Q: What does ωB97M-V//r2SCAN+rVV10 give for TaCl5 adsorbed on Si(110), with one H on each top Si atom (coverage 0.80 per nm², intact) (remark: not checked against measurements)?
A: The adsorption energy (negative if bound) is -0.56 eV.

Task: estimate the r2SCAN+rVV10//rev-vdW-DF2 result for SiF(CH3)3 on Ir(111) (remark: the same calculation in rev-vdW-DF2 missed its lab check).
Answer: adsorption energy (negative if bound) -0.54 eV and formation energy (against CH4(g), SiH4(g), HF(g) and H2(g)) -1.27 eV

Q: What does r2SCAN+rVV10//rev-vdW-DF2 give for CH3C(CH2)CH3 on Cu(111) (remark: the same calculation in rev-vdW-DF2 missed its lab check)?
A: The adsorption energy (negative if bound) is -0.72 eV and the formation energy (against CH4(g) and H2(g)) is 2.98 eV.

Q: What does RPBE-D3//r2SCAN+rVV10 give for 1,3-dimethylimidazol-2-ylidene adsorbed on bare monoclinic WO3(001) (intact molecule, surface coverage 0.92 nm^-2) (remark: a self-trapped state could be lower; the gap nearly closes, so it's sensitive to the cell and method)?
A: The adsorption energy (negative if bound) is -2.63 eV.

Task: estimate the RPBE//rev-vdW-DF2 result for SiCl3OC(CH3)(CHC(CH3)(O)) adsorbed on Ni/Si-terminated NiSi(111) (remark: the same calculation in rev-vdW-DF2 missed its lab check; a lower, chelated state may have been missed).
Answer: adsorption energy (negative if bound) -0.33 eV and formation energy (against CH4(g), H2O(g), SiH4(g), HCl(g) and H2(g)) 3.71 eV

Q: What does r2SCAN+rVV10 give for SiCl4 on H-precovered Co(0001) at one monolayer, H in fcc hollows (intact molecule, surface coverage 1.19 nm^-2) (remark: not checked against measurements)?
A: The adsorption energy (negative if bound) is -0.42 eV.

Task: estimate the rev-vdW-DF2 result for atomic F adsorbed on Si-terminated tetragonal MoSi2(112) precovered with 9.7 F per nm² (periodic surface cell of 1.24 square nanometres) (remark: this method missed its lab check on clean surfaces; the surface itself rearranges; may include a further rebuilding of the surface).
Answer: adsorption energy (negative if bound) -4.71 eV and change in adsorption energy from the clean surface (positive if weaker) 0.90 eV

Task: estimate the vdW-DF2 result for SiMe2Cl2 adsorbed on bare Rh(111) (intact molecule, surface coverage 1.01 nm^-2) (remark: the same calculation in r2SCAN+rVV10 missed its lab check; at best metastable, as a reacted form is lower in r2SCAN+rVV10).
Answer: adsorption energy (negative if bound) -0.49 eV

Q: What does RPBE-D3//r2SCAN+rVV10 give for H2 adsorbed on amorphous SiO2 with 4.1 Si-CH3 per nm² (coverage 0.69 per nm², intact) (remark: not checked against measurements; one small patch, and a learned potential made the glass)?
A: The adsorption energy (negative if bound) is -0.11 eV.

Q: What does vdW-DF2 give for acetylacetone (enol) adsorbed on TiN(111), with a full layer of O in the places of the next N (intact molecule, surface coverage 1.08 nm^-2) (remark: not checked against measurements; an idealized termination; at best metastable, as a reacted form is lower in r2SCAN+rVV10; a bond of the surface opens)?
A: The adsorption energy (negative if bound) is -1.56 eV.

Q: What does HSE06-D3//r2SCAN+rVV10 give for SiMe3Cl adsorbed on hydroxylated monoclinic HfO2(-111), with 2.3 terminal OH, 2.3 bridging OH and 2.3 H2O per nm² (coverage 0.76 per nm², intact) (remark: not checked against measurements)?
A: The adsorption energy (negative if bound) is -0.77 eV.

Task: estimate the optB88-vdW//rev-vdW-DF2 result for NH3 adsorbed on Ru(0001) precovered with 2.9 tmm per nm² (1.02 nm² cell, tmm: trimethylenemethane) (remark: the same calculation in rev-vdW-DF2 missed its lab check on clean surfaces).
Answer: adsorption energy (negative if bound) -0.24 eV and change in adsorption energy from the clean surface (positive if weaker) 0.92 eV

Q: What does RPBE//rev-vdW-DF2 give for Co(iPr-amd)2 adsorbed on Si-terminated CoSi2(111) precovered with 5.4 Cl per nm² (1.49 nm² cell, iPr-amd: N,N'-diisopropylacetamidinate) (remark: the same calculation in rev-vdW-DF2 missed its lab check on clean surfaces; includes a transfer of charge that depends on the cell, and is probably overstated; may be bound too weakly, as this method favours another spin)?
A: The adsorption energy (negative if bound) is -0.47 eV.

Task: estimate the vdW-DF2 result for RuCpEt(CO)2 adsorbed on W(110), with half a layer of O in threefold hollows (2×1) (intact molecule, surface coverage 0.88 nm^-2) (remark: not checked against measurements).
Answer: adsorption energy (negative if bound) -0.01 eV

Task: estimate the rev-vdW-DF2//r2SCAN+rVV10 result for SiHCl3/fluorinated α-Al2O3(0001) (15.3 bridging F nm⁻²) (intact molecule, surface coverage 0.73 nm^-2) (remark: not checked against measurements).
Answer: adsorption energy (negative if bound) -0.28 eV

Task: estimate the RPBE-D3//r2SCAN+rVV10 result for AlMe2(OiPr) adsorbed on hydroxylated anatase TiO2(001), with 4.7 terminal OH per nm² (intact molecule, surface coverage 0.78 nm^-2) (remark: not checked against measurements; the real surface's reconstruction is left out; counts from the monomer, though the vapour can be largely dimers).
Answer: adsorption energy (negative if bound) -1.95 eV